With GGA-PBEsol, we obtain for Ga2Ti2O7 (No. 14) a bulk modulus of 78 GPa.
With HSE12, we obtain for the (001) CsC2N5 surface (No. 15) (d_slab = 12.0 Å) a computed band gap of 6.10 eV.
Calculations on the (100) surface of ZrNi5B2 (Immm) (8.4 Å film) with HSE yield a computed band gap of 0.00 eV.
With HISS, we obtain for the (101) La3Ti2N6 surface (No. 139) (d_slab = 3.9 Å) a computed band gap of 0.00 eV.
Calculations on Fe5Zn (Cmmm) with MS-PBEl yield a computed band gap of 0.00 eV.
Calculations on Ag5Cu4 (No. 157) with HISS yield a density of states within about 0.4 eV of the Fermi level of 0.246 states/eV per atom.
Calculations on the (11-20) PbCd2STe2 surface (No. 156) (d_slab = 4.7 Å) with HSE yield a surface energy of 0.17 J/m².
Calculations on the (001) CaCuBi surface (No. 129) (d_slab = 13.8 Å) with GGA-PBEsol (remark: doubtful) yield a density of states within about 0.2 eV of the Fermi level of 0.169 states/eV per atom.
Calculations on a neutral Ge vacancy (site 1 of 8) in Sn5Ge8Si (No. 8) (42-atom cell, chemical potentials of the pure elements) with r²SCAN (remark: doubtful: it includes the strain energy of another functional's geometry) yield a formation energy of 1.83 eV.
Calculations on Fr3KBr4 (No. 65) with GGA-PBEsol yield a shear modulus (Hill average) of 5.67 GPa, a Young's modulus (Hill average) of 14.82 GPa, a Poisson's ratio (Hill average) of 0.306, a longitudinal speed of sound in a polycrystal of 2.090 km/s, a transverse speed of sound in a polycrystal of 1.105 km/s and an elastic Debye temperature of 102.7 K.
Calculations on ScAlInTe4 (No. 74) with r²SCAN yield a density of states within about 0.4 eV of the Fermi level of 0.353 states/eV per atom and an energy of mixing from ScIn2Te4 and ScAl2Te4 in the Imma structure of -5.011 meV/atom.
With N12, we obtain for ordered Sr0.5Ca0.5Si0.5Ge0.5N (No. 6) a formation energy of -0.56 eV per atom.
Calculations on the (100) SrAu3Si2 surface (No. 12) (d_slab = 7.3 Å) with HISS yield a density of states within about 0.2 eV of the Fermi level of 0.310 states/eV per atom.
With vdW-DF2, we obtain for Ge substituting for Al (next to 2 Co and 6 Fe) in FeCoAl2 (No. 51) (1 of 16 replaced) (remark: doubtful: the result may owe much to the strain of another method's geometry) a net spin moment of the cell of 2.33 μB and a largest spin moment on one atom of 1.044 μB.
Calculations on a neutral Al vacancy (next to 10 Al and 2 Ti) in TiAl7 (No. 225) (32 atoms per supercell) with PBEsol+DMFT yield a largest lasting moment of a d shell in the paramagnet of 0.227 μB and a largest instantaneous moment of a d shell of 1.698 μB.
With GGA-PBEsol, we obtain for PdPtSb2 (No. 164) a density of states within about 0.2 eV of the Fermi level of 0.507 states/eV per atom and a mean Fermi velocity of 6.954 10⁵ m/s.
With r²SCAN, we obtain for a neutral B vacancy (site 1 of 3) in Mo2Ir3B5 (No. 44) (50 atoms per supercell) a mean outward shift of the defect site's first shell of neighbours of -0.023 Å and a largest shift of a host atom of 0.081 Å.
With HSE, we obtain for a neutral In-on-W antisite in Ti4WIn3 (P4/mmm) (32-atom cell, from the pure elements) (remark: doubtful: it includes the strain energy of another functional's geometry) a formation energy of 0.28 eV.
With r2SCAN+D3(BJ), we obtain for SnSSe (No. 12) (remark: doubtful) a hole mass (harmonic mean over directions) of 0.482 m_e.
With HISS, we obtain for the (100) SrRhCoSi2 surface (No. 119) (d_slab = 6.0 Å) a work function of 3.58 eV.
Calculations on TaMoRhCo (Fmmm) with PET-OMat-S (machine-learned potential) yield a volume of 14.5 Å³ per atom.
Calculations on the (100) AgSO4 surface (No. 82) (d_slab = 8.8 Å) with GGA-PBEsol yield a work function of 7.15 eV.
With r²SCAN, we obtain for HfTiV2O8 (Imm2) a lattice constant a of 6.458 Å, a lattice constant b of 6.597 Å and a lattice constant c of 6.027 Å.
With GGA-PBEsol, we obtain for the (10-10) MgZn2F6 surface (No. 162) (d_slab = 8.8 Å) an electron affinity of 3.48 eV.
With r²SCAN, we obtain for Hf substituting for Zr (site 2 of 2) in ZrMoN2 (R-3) (1 in 12) a density of states within about 0.4 eV of the Fermi level of 0.303 states/eV per atom.
With r²SCAN, we obtain for a neutral Ni vacancy (11-fold site) in Ni8InSn2 (No. 71) (33 atoms per supercell) a mean outward shift of the defect site's first shell of neighbours of -0.008 Å and a largest shift of a host atom of 0.176 Å.
Calculations on the (010) CuCdGaS3 surface (No. 8) (d_slab = 3.8 Å) with HSE12s yield a computed band gap of 2.96 eV.
Calculations on As substituting for Cu in chalcopyrite CuAlSe2 (No. 122) (12.5% As-doped) with HSE yield a lattice constant a of 5.662 Å, a lattice constant c of 11.16 Å, a mean distance from the doped site to its 4 nearest neighbours of 2.660 Å and a change in volume per atom of 1.937 %.
Calculations on Se substituting for N in Zr3TiN (No. 166) (1 of 7 replaced) with GGA-PBEsol yield a substitution energy of 3.38 eV.
With rSCAN, we obtain for SrPtCuGa2 (P4/nmm) a density of states within about 0.4 eV of the Fermi level of 0.431 states/eV per atom.
With N12-SX, we obtain for the (010) Cs2SnZn2Te4 surface (No. 12) (d_slab = 4.5 Å) a computed band gap of 2.10 eV.
With r²SCAN, we obtain for a neutral Si vacancy (site 6 of 12) in GeSi12C3 (No. 1) (32 atoms per supercell) (remark: doubtful: the result may have an error that comes from the set-up or the analysis) a mean outward shift of the defect site's first shell of neighbours of 0.500 Å.